Calculated properties

crystal & space group & system & method & remark & electron affinity [eV] \\
\hline
CrAsTe & Pca21 & (100) surface, 12.6 Å film & DFT-r2SCAN & - & 4.80 \\
Ga$_6$Te$_3$SeS$_2$ & Cm, monoclinic & two-dimensional structure, 1-layer-thick film & HSE06+D3(BJ) & doubtful & 3.26 \\
Zn$_4$HgS$_2$Te$_3$ & R3m, rhombohedral & (11$\bar{2}$0) facet, film thickness 8.3 Å & DFT-PBEsol & - & 3.88 \\
MgK$_2$GeSe$_4$ & - & slab model of the (100) surface, about 12 Å thick, orientation given in the ordered crystal's axes, with tellurium in place of the outermost selenium & DFT-r2SCAN & - & 3.98 \\